Within r2SCAN, Ho₂ReC₂ (Pnma, no. 62) is found to have a Re ε_r at 633 nm wavelength of 5.7 and an ε_2 at 633 nm of 14. La₂PtAu₃ (Pmm2, no. 25) was studied in r2SCAN, where its Re ε_r at 633 nm wavelength equals -1.7 and its ε_2 at 633 nm equals 9.9. Mg₄In₂Bi (Cmcm, no. 63) was studied in r2SCAN, where its Re ε_r at 633 nm wavelength equals -11 and its ε_2 at 633 nm equals 29. Mg₂Ag₂Al (C2/c, no. 15) was studied in r2SCAN, where its Re ε_r at 633 nm wavelength equals -8.5 and its ε_2 at 633 nm equals 31.